With r2SCAN meta-GGA, we obtain for MgZn2Ga7 (space group Cmmm, no. 65) an absolute value of eQV_zz/h at the zinc nucleus of 7.76 MHz and a highest Zn NQR frequency of 2.32 MHz.
With r2SCAN meta-GGA, we obtain for HfV4In (space group F-43m, no. 216) an absolute value of eQV_zz/h at the vanadium nucleus of 4.08 MHz, a highest V NQR frequency of 0.873 MHz, a main component V_zz of the EFG tensor at In of -0.38 ×10²¹ V/m², a (V_xx − V_yy)/V_zz at the In site of 0.00, an absolute value of eQV_zz/h at the indium nucleus of 7.07 MHz and a highest In NQR frequency of 1.18 MHz.
With r2SCAN meta-GGA, we obtain for CaLa2Rh4As3 (space group P-4m2) an absolute value of eQV_zz/h at the lanthanum nucleus of 30.9 MHz and a highest La NQR frequency of 6.25 MHz.
Calculations on KCuO (space group I4/mmm, no. 139) with r2SCAN meta-GGA yield an absolute value of eQV_zz/h at the copper nucleus of 48.5 MHz, a highest Cu NQR frequency of 24.3 MHz, a main component V_zz of the EFG tensor at O of -5.81 ×10²¹ V/m², a (V_xx − V_yy)/V_zz at the O site of 0.15, an absolute value of eQV_zz/h at the oxygen nucleus of 3.59 MHz and a highest O NQR frequency of 1.07 MHz.
Calculations on LaIr2Ge2 (space group I4/mmm, no. 139) with r2SCAN meta-GGA yield an absolute value of eQV_zz/h at the germanium nucleus of 25.7 MHz and a highest Ge NQR frequency of 4.29 MHz.
With r2SCAN meta-GGA, we obtain for La2ScSnO (space group P4/mmm, no. 123) an absolute value of eQV_zz/h at the oxygen nucleus of 0.710 MHz and a highest O NQR frequency of 0.213 MHz.
With r2SCAN+rVV10, we obtain for Cs2PdBrCl5 (space group I4mm, no. 107) an absolute value of eQV_zz/h at the bromine nucleus of 451 MHz and a highest Br NQR frequency of 226 MHz.
With r2SCAN meta-GGA, we obtain for KZrS2 (space group R-3m, no. 166) an absolute value of eQV_zz/h at the zirconium nucleus of 7.82 MHz, a highest Zr NQR frequency of 2.35 MHz, a main component V_zz of the EFG tensor at S of -0.42 ×10²¹ V/m², a (V_xx − V_yy)/V_zz at the S site of 0.00, an absolute value of eQV_zz/h at the sulfur nucleus of 0.703 MHz and a highest S NQR frequency of 0.351 MHz.
Calculations on FrRaNbS4 (space group P21/m, no. 11) with r2SCAN+rVV10 yield an absolute value of eQV_zz/h at the niobium nucleus of 31.9 MHz and a highest Nb NQR frequency of 5.13 MHz.
With r2SCAN+U, we obtain for Mg6ZnVO8 (space group P4/mmm, no. 123) an absolute value of eQV_zz/h at the vanadium nucleus of 0.815 MHz and a highest V NQR frequency of 0.175 MHz.
With r2SCAN+rVV10, we obtain for Li(NH3)At (space group P21, no. 4) an absolute value of eQV_zz/h at the nitrogen nucleus of 3.57 MHz, a highest N NQR frequency of 2.69 MHz, a main component V_zz of the EFG tensor at At of -8.59 ×10²¹ V/m² and a (V_xx − V_yy)/V_zz at the At site of 0.48.
With r2SCAN meta-GGA, we obtain for NiPt5Al2 (space group Pbam) an absolute value of eQV_zz/h at the aluminum nucleus of 2.38 MHz and a highest Al NQR frequency of 0.683 MHz.